Computed values

Crystal & Case & Theory & Remark & Result \\
\hline
the reaction iPr-amd* → CH3CH(CH2)NC(CH3)NCH(CH3)CH3* + H* on Al-terminated θ-CuAl2(001) & iPr-amd: N,N'-diisopropylacetamidinate & harmonic transition-state theory on r²SCAN+rVV10//rev-vdW-DF2 & the same calculation in rev-vdW-DF2 missed its lab check on barriers & decadic logarithm of the forward rate coefficient in s⁻¹ at 200 °C -0.8; decadic logarithm of the forward rate coefficient in s⁻¹ at 300 °C 1.5; decadic logarithm of the forward rate coefficient in s⁻¹ at 400 °C 3.1; log10(k$_{rev}$/s⁻¹) at 300 °C, per site at unit coverages 3.4 \\
the reaction CNH2* → NH2* + C* on Ir(111) & - & harmonic transition-state theory on optB88-vdW//rev-vdW-DF2 & the same calculation in rev-vdW-DF2 missed its lab check on barriers & decadic logarithm of the forward rate coefficient in s⁻¹ at 200 °C -6.3; decadic logarithm of the forward rate coefficient in s⁻¹ at 300 °C -3.0; decadic logarithm of the forward rate coefficient in s⁻¹ at 400 °C -0.7; log10(k$_{rev}$/s⁻¹) at 300 °C, per site at unit coverages 2.1 \\
surface step TiI4* + Al* ⟶ TiI3* + AlI* on Al3Ti(110) terminated by Al & - & harmonic transition-state theory on RPBE//rev-vdW-DF2 & - & log10 of the forward rate constant in site⁻¹ s⁻¹ at 200 °C and unit coverages 9.7; log10 of the forward rate constant in site⁻¹ s⁻¹ at 300 °C and unit coverages 10.3; log10 of the forward rate constant in site⁻¹ s⁻¹ at 400 °C and unit coverages 10.7; log10(k$_{rev}$/s⁻¹) at 300 °C, per site at unit coverages 6.1 \\
the reaction MoOCl* → MoCl* + O* on Si-terminated Mo5Si3(110) & - & harmonic transition-state theory on optB88-vdW//rev-vdW-DF2 & the same calculation in rev-vdW-DF2 missed its lab check on barriers; the saddle has no imaginary mode on a rigid slab & decadic logarithm of the forward rate coefficient in s⁻¹ at 200 °C 11.4; decadic logarithm of the forward rate coefficient in s⁻¹ at 300 °C 11.7; decadic logarithm of the forward rate coefficient in s⁻¹ at 400 °C 12.0; log10(k$_{rev}$/s⁻¹) at 300 °C, per site at unit coverages 8.6 \\
AlHI* → AlH* + I* on Mo(110) & - & harmonic transition-state theory on r²SCAN+rVV10//rev-vdW-DF2 & the same calculation in rev-vdW-DF2 missed its lab check on barriers; an adsorbate has partly split & decadic logarithm of the forward rate coefficient in s⁻¹ at 200 °C 11.9; decadic logarithm of the forward rate coefficient in s⁻¹ at 300 °C 11.9; decadic logarithm of the forward rate coefficient in s⁻¹ at 400 °C 12.0 \\
splitting of SiClOH* into OH* and SiCl* on the tetragonal MoSi$_{2}$(112) surface with silicon as the outermost layer & - & harmonic transition-state theory on RPBE//rev-vdW-DF2 & the surface itself rearranges & decadic logarithm of the forward rate coefficient in s⁻¹ at 200 °C 7.6; decadic logarithm of the forward rate coefficient in s⁻¹ at 300 °C 8.5; decadic logarithm of the forward rate coefficient in s⁻¹ at 400 °C 9.0; log10(k$_{rev}$/s⁻¹) at 300 °C, per site at unit coverages 6.0 \\
surface reaction CCHCHCHC_ads → CCHCHCC_ads + H_ads on CoAl(110), Al/Co termination & - & harmonic transition-state theory on r²SCAN+rVV10//rev-vdW-DF2 & the same calculation in rev-vdW-DF2 missed its lab check on barriers; the energy of spin polarization is rev-vdW-DF2's; the slab's lower magnetic state isn't used & decadic logarithm of the forward rate coefficient in s⁻¹ at 200 °C -4.2; decadic logarithm of the forward rate coefficient in s⁻¹ at 300 °C -1.1; decadic logarithm of the forward rate coefficient in s⁻¹ at 400 °C 1.0 \\
reaction Rh(EtCp)(CO)2* → Rh(CO)2* + (EtCp)* on Rh(111) & - & harmonic transition-state theory on r²SCAN+rVV10//rev-vdW-DF2 & the same calculation in rev-vdW-DF2 missed its lab check on barriers; it probably has a faster way to split; DFT didn't follow the whole path; the slab's lower magnetic state isn't used & decadic logarithm of the forward rate coefficient in s⁻¹ at 200 °C 11.5; decadic logarithm of the forward rate coefficient in s⁻¹ at 300 °C 11.7; decadic logarithm of the forward rate coefficient in s⁻¹ at 400 °C 11.9; log10(k$_{rev}$/s⁻¹) at 300 °C, per site at unit coverages 3.5; log10 of the reaction probability per gas-surface collision at 300 °C 0.0 \\
the reaction Rh(Cp)* → Rh* + (Cp)* on Si-terminated MnP-type RhSi(011) (axes b < a < c) & - & harmonic transition-state theory on optB88-vdW//rev-vdW-DF2 & the same calculation in rev-vdW-DF2 missed its lab check on barriers; DFT didn't follow the whole path & decadic logarithm of the forward rate coefficient in s⁻¹ at 200 °C -5.7; decadic logarithm of the forward rate coefficient in s⁻¹ at 300 °C -2.6; decadic logarithm of the forward rate coefficient in s⁻¹ at 400 °C -0.4; log10(k$_{rev}$/s⁻¹) at 300 °C, per site at unit coverages 7.5 \\
reaction Ti(N(CH3)2)2Cl2* + Si* → Ti(N(CH3)2)2Cl* + SiCl* on Si-terminated C54-TiSi2(111) & - & harmonic transition-state theory on rev-vdW-DF2 & this method missed its lab check on barriers; the surface itself rearranges; the barrier may be too low, as DFT didn't follow the whole path & log10 of the forward rate constant in site⁻¹ s⁻¹ at 200 °C and unit coverages 5.2; log10 of the forward rate constant in site⁻¹ s⁻¹ at 300 °C and unit coverages 6.6; log10 of the forward rate constant in site⁻¹ s⁻¹ at 400 °C and unit coverages 7.6 \\
splitting of surface-bound RuO into adsorbed ruthenium and oxygen atoms on Ru(10$\bar{1}$1) & - & harmonic transition-state theory on RPBE//rev-vdW-DF2 & - & decadic logarithm of the forward rate coefficient in s⁻¹ at 200 °C 10.4; decadic logarithm of the forward rate coefficient in s⁻¹ at 300 °C 10.9; decadic logarithm of the forward rate coefficient in s⁻¹ at 400 °C 11.2; log10(k$_{rev}$/s⁻¹) at 300 °C, per site at unit coverages 8.0 \\
surface decomposition of CNH* to CN* + H* on the Si termination of NbSi$_{2}$(10$\bar{1}$2) & - & harmonic transition-state theory on RPBE//rev-vdW-DF2 & the surface itself rearranges & decadic logarithm of the forward rate coefficient in s⁻¹ at 200 °C 0.5; decadic logarithm of the forward rate coefficient in s⁻¹ at 300 °C 2.8; decadic logarithm of the forward rate coefficient in s⁻¹ at 400 °C 4.5; log10(k$_{rev}$/s⁻¹) at 300 °C, per site at unit coverages 3.1 \\
surface reaction CH$_{3}$C_ads → CH$_{2}$C_ads + H_ads on NiAl(110), Al/Ni termination & - & harmonic transition-state theory on r²SCAN+rVV10//rev-vdW-DF2 & the same calculation in rev-vdW-DF2 missed its lab check on barriers & decadic logarithm of the forward rate coefficient in s⁻¹ at 200 °C 5.5; decadic logarithm of the forward rate coefficient in s⁻¹ at 300 °C 6.7; decadic logarithm of the forward rate coefficient in s⁻¹ at 400 °C 7.6; log10(k$_{rev}$/s⁻¹) at 300 °C, per site at unit coverages 7.2 \\
reaction Ni(CH2CHCH2)(Cp)* → Ni(CH2CHCH2)* + (Cp)* on Ni/Si-terminated NiSi(111) precovered with 13.0 Si per nm² & 1.16 nm² cell & harmonic transition-state theory on rev-vdW-DF2 & this method missed its lab check on clean surfaces' barriers; DFT didn't follow the whole path & decadic logarithm of the forward rate coefficient in s⁻¹ at 200 °C 5.5; decadic logarithm of the forward rate coefficient in s⁻¹ at 300 °C 7.0; decadic logarithm of the forward rate coefficient in s⁻¹ at 400 °C 8.0; log10(k$_{rev}$/s⁻¹) at 300 °C, per site at unit coverages -10.5; log10 of the reaction probability per gas-surface collision at 300 °C -5.8 \\
WBr$_{2}$* → WBr* + Br* on W(110) & - & harmonic transition-state theory on rev-vdW-DF2 & this method missed its lab check on barriers & decadic logarithm of the forward rate coefficient in s⁻¹ at 200 °C 7.9; decadic logarithm of the forward rate coefficient in s⁻¹ at 300 °C 8.7; decadic logarithm of the forward rate coefficient in s⁻¹ at 400 °C 9.3; log10(k$_{rev}$/s⁻¹) at 300 °C, per site at unit coverages 8.8 \\
the reaction Mo(NH)(CO)4* → Mo(CO)4* + NH* on Mo/N-terminated β-Mo2N(001) & - & harmonic transition-state theory on r²SCAN+rVV10//rev-vdW-DF2 & the same calculation in rev-vdW-DF2 missed its lab check on barriers & decadic logarithm of the forward rate coefficient in s⁻¹ at 200 °C 6.4; decadic logarithm of the forward rate coefficient in s⁻¹ at 300 °C 7.6; decadic logarithm of the forward rate coefficient in s⁻¹ at 400 °C 8.5 \\
surface reaction CH$_{3}$CHCH$_{2}$_ads → CH$_{3}$CHCH_ads + H_ads on HfN(100), Hf/N termination & - & harmonic transition-state theory on RPBE//rev-vdW-DF2 & the program warned about an electronic state & decadic logarithm of the forward rate coefficient in s⁻¹ at 200 °C 4.1; decadic logarithm of the forward rate coefficient in s⁻¹ at 300 °C 5.7; decadic logarithm of the forward rate coefficient in s⁻¹ at 400 °C 6.9; log10(k$_{rev}$/s⁻¹) at 300 °C, per site at unit coverages 4.5; log10 of the reaction probability per gas-surface collision at 300 °C -9.5 \\
CCHNHC* → CCHNC* + H* on Ni(111) & - & harmonic transition-state theory on r²SCAN+rVV10//rev-vdW-DF2 & the same calculation in rev-vdW-DF2 missed its lab check on barriers & decadic logarithm of the forward rate coefficient in s⁻¹ at 200 °C 0.3; decadic logarithm of the forward rate coefficient in s⁻¹ at 300 °C 2.5; decadic logarithm of the forward rate coefficient in s⁻¹ at 400 °C 4.1; log10(k$_{rev}$/s⁻¹) at 300 °C, per site at unit coverages 1.7 \\
the reaction CH2CHC* → CHCHC* + H* on Al-terminated RuAl(100) & - & harmonic transition-state theory on r²SCAN+rVV10//rev-vdW-DF2 & the same calculation in rev-vdW-DF2 missed its lab check on barriers & decadic logarithm of the forward rate coefficient in s⁻¹ at 200 °C 1.0; decadic logarithm of the forward rate coefficient in s⁻¹ at 300 °C 3.1; decadic logarithm of the forward rate coefficient in s⁻¹ at 400 °C 4.6; log10(k$_{rev}$/s⁻¹) at 300 °C, per site at unit coverages 8.1 \\
CCC* → C2* + C* on Si-terminated CoSi$_{2}$(111) & - & harmonic transition-state theory on rev-vdW-DF2 & this method missed its lab check on barriers; the surface itself rearranges & decadic logarithm of the forward rate coefficient in s⁻¹ at 200 °C 4.3; decadic logarithm of the forward rate coefficient in s⁻¹ at 300 °C 5.9; decadic logarithm of the forward rate coefficient in s⁻¹ at 400 °C 7.0; log10(k$_{rev}$/s⁻¹) at 300 °C, per site at unit coverages 10.1 \\
SiF$_{2}$N(CH$_{3}$)$_{2}$* → N(CH$_{3}$)$_{2}$* + SiF$_{2}$* reaction on nickel-terminated δ-Ni$_{2}$Si(100) (axes b < a < c) & - & harmonic transition-state theory on optB88-vdW//rev-vdW-DF2 & the same calculation in rev-vdW-DF2 missed its lab check on barriers & decadic logarithm of the forward rate coefficient in s⁻¹ at 200 °C 0.5; decadic logarithm of the forward rate coefficient in s⁻¹ at 300 °C 2.8; decadic logarithm of the forward rate coefficient in s⁻¹ at 400 °C 4.4 \\
SiF(ads) + H(ads) → HF(ads) + Si(ads) on Si-terminated NiSi$_{2}$(111) & - & harmonic transition-state theory on rev-vdW-DF2 & this method missed its lab check on barriers & log10 of the forward rate constant in site⁻¹ s⁻¹ at 200 °C and unit coverages -4.9; log10 of the forward rate constant in site⁻¹ s⁻¹ at 300 °C and unit coverages -1.8; log10 of the forward rate constant in site⁻¹ s⁻¹ at 400 °C and unit coverages 0.4; log10(k$_{rev}$/s⁻¹) at 300 °C, per site at unit coverages 5.9 \\
surface reaction CH$_{2}$NH$_{2}$_ads → CH$_{2}$NH_ads + H_ads on TiN(100), N/Ti termination & - & harmonic transition-state theory on optB88-vdW//rev-vdW-DF2 & the same calculation in rev-vdW-DF2 missed its lab check on barriers & decadic logarithm of the forward rate coefficient in s⁻¹ at 200 °C -0.1; decadic logarithm of the forward rate coefficient in s⁻¹ at 300 °C 2.0; decadic logarithm of the forward rate coefficient in s⁻¹ at 400 °C 3.5; log10(k$_{rev}$/s⁻¹) at 300 °C, per site at unit coverages 6.1 \\
the reaction H2O* → OH* + H* on Si-terminated TaSi2(10-12) & - & harmonic transition-state theory on optB88-vdW//rev-vdW-DF2 & the same calculation in rev-vdW-DF2 missed its lab check on barriers; the surface itself rearranges & decadic logarithm of the forward rate coefficient in s⁻¹ at 200 °C 9.4; decadic logarithm of the forward rate coefficient in s⁻¹ at 300 °C 9.8; decadic logarithm of the forward rate coefficient in s⁻¹ at 400 °C 10.1; log10(k$_{rev}$/s⁻¹) at 300 °C, per site at unit coverages 1.0; log10 of the reaction probability per gas-surface collision at 300 °C -2.0 \\